## Au2AlGaS4 (I222)
HSE06+D3(BJ) results
calculated band gap: 1.92 eV

## Lu2SeO5 (Aem2)
r2SCANh results
calculated smallest direct gap: 4.241 eV

## TbPtP (F-43m)
BEEF-vdW results
density of states within about 0.2 eV of the Fermi level: 1.558 states/eV per atom
mean Fermi velocity: 0.404 10⁵ m/s
spin polarisation near the Fermi level: -95.60 %
elastic constant C11: 121.9 GPa
elastic constant C12: 79.74 GPa
elastic constant C44: -11.15 GPa

## WMoSSe3 (Pm), -1.6% uniaxial strain along [010]
r2SCAN+D3(BJ) results
volume: 19.7 Å³ per atom

## In2B3AsSb4 (R3m)
HSE results
remark: doubtful: it includes the strain energy of another functional's geometry
formation energy: 0.31 eV per atom

## Mg2Pt4B (Cmmm), at 3 GPa
SCAN results
density of states within about 0.2 eV of the Fermi level: 0.292 states/eV per atom

## BaGa (P-1)
SevenNet-0 (machine-learned potential) results
shear modulus (Hill average): 6.48 GPa
Young's modulus (Hill average): 17.54 GPa
Poisson's ratio (Hill average): 0.354
longitudinal speed of sound in a polycrystal: 2.412 km/s
transverse speed of sound in a polycrystal: 1.145 km/s
elastic Debye temperature: 117.5 K

## MgV2O5 (Cmcm), +3.38% shear strain between [001] and [100]
GW (G0W0@r2SCAN) results
calculated band gap: 3.12 eV